DFT results

When Li2CaH4 in I41/amd is calculated with r²SCAN, the valence-band separation E_v1 − E_v2 is 0.00 eV.
When C₂₃H₁₆S in P1̄ is calculated with r2SCAN+rVV10, the valence-band separation E_v1 − E_v2 is 0.00 eV.